Formula & Space group & Case & Method & Remark & Specific surface energy [J m-2] \\
\hline
NbV$_{4}$W$_{5}$(110) & P4/mmm & 4.4 Å thick film & LDA & doubtful: it includes the strain energy of another functional's geometry & 3.43 \\